Calculations on zinc blende Si0.5Ge0.5 with WC yield a hole effective mass mh* harmonically averaged over directions of 0.145 m₀.
With r²SCAN, we obtain for Hf1 O9 Sr3 Ti2 (P4/mmm, No. 123) a hole effective mass mh* harmonically averaged over directions of 1.417 m₀.